Simulation summary

* HfO2 on Si(001) with a nitrided SiO2 interfacial layer, Hf atom (bonded to 6 O at 1.93 to 2.32 Å; 5.0 Å into the amorphous HfO2 from the SiO2/HfO2 interface nearest the channel's upper face) in a stack: HSE06 (remark: one small model of the interface) IAO partial charge on Hf in the ground state 1.55 e